We ran r2SCAN+rVV10 on ordered In0.75Al0.25N [I-42m] and found that its fully quasi-harmonic mean linear thermal expansivity at room temperature computed with r2SCAN is 3.6 10⁻⁶/K, its dispersion-corrected r²SCAN fraction of the positive part of CTE(300 K) compensated by modes with γi < 0 is 6 % and its thermoelastic relaxation strength at room temperature (dispersion-corrected r2SCAN) is 2.52 parts per thousand. We ran DFT-r2SCAN on YBO3 [R-3c] and found that its fully quasi-harmonic mean linear thermal expansivity at room temperature computed with r2SCAN is 2.4 10⁻⁶/K and its percentage of the positive CTE contribution offset by negative-Grüneisen modes at room temperature (r2SCAN) is 44 %. We ran r2SCAN+rVV10 on ScCuTe2 [P3m1] and found that its fully quasi-harmonic mean linear thermal expansivity at room temperature computed with r2SCAN is 13.4 10⁻⁶/K, its percentage of the positive CTE contribution offset by negative-Grüneisen modes at room temperature (r2SCAN) is 3 % and its adiabatic temperature rise per unit pressure at room temperature from dispersion-corrected r2SCAN is 7.2 K/GPa. When Pr4Na5Ge4O16F [I-4] is calculated with DFT-r2SCAN, the fully quasi-harmonic mean linear thermal expansivity at room temperature computed with r2SCAN is 14.9 10⁻⁶/K, the percentage of the positive CTE contribution offset by negative-Grüneisen modes at room temperature (r2SCAN) is 0.00 % and the absolute difference between the r2SCAN mean linear thermal expansion coefficient at room temperature and 17 × 10⁻⁶/K is 3.2 10⁻⁶/K.